r2SCAN predicts that HgGa4P4Se in R3m, #160 has a refractive index for light polarized perpendicular to the c axis of 3.092 and a refractive index for light polarized along the c axis of 3.200.

r2SCAN gives SbO(AsO4) in P2_12_12_1, #19 a n_a of 1.803, a refractive index n_b (E ∥ b) of 1.748 and a refractive index for light polarized along the c axis of 1.759.

r2SCAN and r2SCAN+rVV10 gives MgAl2Te3Se in P1 a RI for light linearly polarised in the direction θ = 73° (from z), φ = −82° (from x) of 2.434, a RI for light linearly polarised in the direction θ = 89° (from z), φ = 9° (from x) of 2.451 and a RI for light linearly polarised in the direction θ = 17° (from z), φ = 102° (from x) of 2.487.

r2SCAN predicts that Zn2GeSiP4 in I-4, #82 has a refractive index for light polarized perpendicular to the c axis of 3.156 and a refractive index for light polarized along the c axis of 3.188.

r2SCAN predicts that tungsten(VI) oxytetrafluoride (WOF4) in I4, #79 has a refractive index for light polarized perpendicular to the c axis of 1.567 and a refractive index for light polarized along the c axis of 1.763.

r2SCAN predicts that Ba4Si2Te5Se3 in P1, #1 has a RI for light linearly polarised in the direction θ = 69° (from z), φ = −61° (from x) of 2.404, a RI for light linearly polarised in the direction θ = 80° (from z), φ = −155° (from x) of 2.443 and a RI for light linearly polarised in the direction θ = 23° (from z), φ = 92° (from x) of 2.484.

r2SCAN gives KB5O6(OH)4·2H2O in Aea2, #41 a n_a of 1.503, a refractive index n_b (E ∥ b) of 1.453 and a refractive index for light polarized along the c axis of 1.442. In experiments on it, the refractive index is 1.436 (santite, at 589 nm, single value given for orthorhombic crystal).

r2SCAN predicts that Sr3Ga3Ge2SbO14 in P321, #150 has a refractive index for light polarized perpendicular to the c axis of 1.793 and a refractive index for light polarized along the c axis of 1.819.

r2SCAN and r2SCAN+rVV10 gives Sr2Ca2SbAsO in I4mm, #107 a refractive index for light polarized perpendicular to the c axis of 2.697 and a refractive index for light polarized along the c axis of 2.590.

r2SCAN gives LiBaB3S6 in Cc, #9 a RI for light linearly polarised in the direction θ = 15° (from z), φ = 180° (from x) of 1.744, a refractive index n_b (E ∥ b) of 2.103 and a RI for light linearly polarised in the direction θ = 75° (from z), φ = 0° (from x) of 2.113.

r2SCAN gives Ca4AsNSe in I4mm, #107 a refractive index for light polarized perpendicular to the c axis of 2.575 and a refractive index for light polarized along the c axis of 2.481.

r2SCAN gives BaAl2GeS6 in P1, #1 a RI for light linearly polarised in the direction θ = 42° (from z), φ = −124° (from x) of 2.170, a RI for light linearly polarised in the direction θ = 73° (from z), φ = 125° (from x) of 2.201 and a RI for light linearly polarised in the direction θ = 54° (from z), φ = 22° (from x) of 2.241.